First-principles data

Within r2SCAN+rVV10, the band of the Hf-O stretch of OH bonded to Hf (mixed with the bend of OH bonded to Hf; the 2nd highest in wavenumber of 3 such; one mode per cell) at the reacting site before the step Hf-O-H* + SiCl4 → Hf-O-SiCl3* + HCl (earlier: HfCl4 binds at O-H and loses Cl as HCl, then H2O replaces the grafted group's Cl with OH, releasing HCl (three times)) on α-cristobalite SiO2(101) with 4.9 single silanols per nm² (1.6 nm² cell) (remark: less sure, as it couples to atoms that were held) is found to have a relative weight of the specified vibration in the band of 52 %. Within r2SCAN+rVV10, the band of the antisymmetric deformation of CH3 bonded to Ru and Si (mixed with the antisymmetric deformation of CH3 bonded to Si; the higher in wavenumber of 2 such; 2 modes per cell) at the reacting site before the step SiMe3* → SiMe2* + Me* (earlier: SiMe3(NMe2) dissociates at its bond to NMe2) on pristine Ru(0001) (supercell cross-section 1.0 nm²) is found to have a relative weight of the specified vibration in the band of 61 %. Within r2SCAN+rVV10, the band of the skeletal bend at CH bonded to two C and Pt (mixed with the skeletal bend at C bonded to three C and Pt; one mode per cell) at the reacting site after the step Pt(MeCp)Me3 → C9H15Pt* + H* (Pt(MeCp)Me3 dissociates at a C-H bond of the ring's methyl) on Ir(111), with a quarter layer of O in fcc hollows (2×2) (1.0 nm² cell) (remark: the product may have lower forms) is found to have a relative weight of the specified vibration in the band of 31 %. Within r2SCAN+rVV10, the band of the skeletal bend at B bonded to two F and two Rh (mixed with the antisymmetric Rh-B stretch of B bonded to two F and two Rh; the lower in wavenumber of 2 such; one mode per cell) at the reacting site before the step F* + BF2* → BF3 (earlier: BF3 dissociates at its bond to F) on pristine Rh(111) (supercell cross-section 1.0 nm²) is found to have a relative weight of the specified vibration in the band of 64 %. Within r2SCAN+rVV10, the band of the Al-O stretch of OH bonded to two Al and Hf (the higher in wavenumber of 2 such; one mode per cell) at the reacting site before the step O-H* + (O)2HfCl2* → (O)3HfCl* + HCl (earlier: HfCl4 binds at O-H and loses Cl as HCl, then the grafted group loses Cl as HCl to another O-H) on hydroxylated α-Al$_{2}$O$_{3}$(0001) slab bearing 15.3 bridging OH per square nanometer of surface (supercell cross-section 1.4 nm²) (remark: less sure, as it couples to atoms that were held) is found to have a relative weight of the specified vibration in the band of 76 %. Within r2SCAN+rVV10, the band of the twist of NH2 bonded to Hf and Si (mixed with the rock of NH2 bonded to Hf and Si; the lower in wavenumber of 2 such; one mode per cell) at the reacting site before the step N-HfCl2(NH2)* + NH3 → N-HfCl(NH2)2* + HCl (earlier: HfCl4 binds at N-H and loses Cl as HCl, then NH3 replaces the grafted group's Cl with NH2, releasing HCl) on β-Si$_{3}$N$_{4}$(0001) with NH$_{2}$ and NH coverages of 6.0 and 6.0 nm⁻² (supercell cross-section 1.5 nm²) is found to have a relative weight of the specified vibration in the band of 74 %. Within r2SCAN+rVV10, the band of the twist of CH2 bonded to C and N (mixed with the wag of CH2 bonded to C and N; 3 modes per cell) at the reacting site after the step N-H* + Hf(NEtMe)4 → N-Hf(NEtMe)3* + HNEtMe on silicon (100)-(2×1) surface with one NH$_{2}$ group and one hydrogen atom per dimer and the groups lined up on one side of the row (supercell cross-section 1.2 nm²) (remark: the product may have lower forms) is found to have a relative weight of the specified vibration in the band of 59 %. The band of the skeletal bend at N bonded to two C and two Mo (mixed with the skeletal bend at Mo bonded to 10 Mo and N; one mode per cell) at the reacting site after the step SiH3(NiPr2) → SiH3* + NiPr2* on pristine Mo(110) (supercell cross-section 1.1 nm²) was studied in r2SCAN+rVV10 (remark: the product may have lower forms), where its relative weight of the specified vibration in the band equals 52 %. Within r2SCAN+rVV10, the band of the rock of CH3 bonded to Al (2 modes per cell) at the reacting site after the step O-H* + O-AlMe2* → (O)2AlMe* + CH4 (earlier: AlMe3 monomer binds at O-H and loses Me as CH4) on InGaZnO$_{4}$ (amorphous, surface OH: 6.9 nm⁻²) (supercell cross-section 1.2 nm²) (remark: one small patch, and a learned potential made the glass; noisy force constants; the product may have lower forms) is found to have a relative weight of the specified vibration in the band of 49 %. Within r2SCAN+rVV10, the band of the umbrella of CH3 bonded to C (mixed with the bend of CH bonded to two C and Ru; C-C stretch of CH bonded to two C and Ru; one mode per cell) at the reacting site after the step O-H* + Ru(EtCp)(dmpd) → O-Ru(EtCp)* + Hdmpd (dmpd = 2,4-dimethylpentadienyl) on hydroxylated ($\bar{1}$11) surface of monoclinic HfO$_{2}$ with 2.3 terminal OH/nm² and 2.3 bridging OH/nm² (supercell cross-section 1.3 nm²) (remark: the product may have lower forms) is found to have a relative weight of the specified vibration in the band of 37 %. The band of the umbrella of CH3 bonded to C (mixed with the wag of CH2 bonded to C and N; one mode per cell) at the reacting site after the step Ge-H* + Hf(NEtMe)4 → Ge-NEtMe* + HfH(NEtMe)3 on Ge(100)-(2×1), with one H on each dimer atom (1.3 nm² cell) was studied in r2SCAN+rVV10 (remark: the product may have lower forms), where its relative weight of the specified vibration in the band equals 69 %. Within r2SCAN+rVV10, the band of the torsion of CH3 bonded to N (mixed with the motion of the slab's own bonds; 5 modes per cell) at the reacting site after the step Hf(NMe2)4 → Hf(NMe2)3* + NMe2* on pristine AlN(10$\bar{1}$0) (supercell cross-section 0.9 nm²) (remark: the product may have lower forms; less sure, as it couples to atoms that were held) is found to have a relative weight of the specified vibration in the band of 46 %. The band of the skeletal bend at N bonded to two C, Ga and Hf (mixed with the skeletal bend at Ga bonded to four N; one mode per cell) at the reacting site after the step Hf(NMe2)4 → Hf(NMe2)3* + NMe2* on bare GaN(10-10) (1.0 nm² cell) was studied in r2SCAN+rVV10 (remark: the product may have lower forms), where its relative weight of the specified vibration in the band equals 36 %.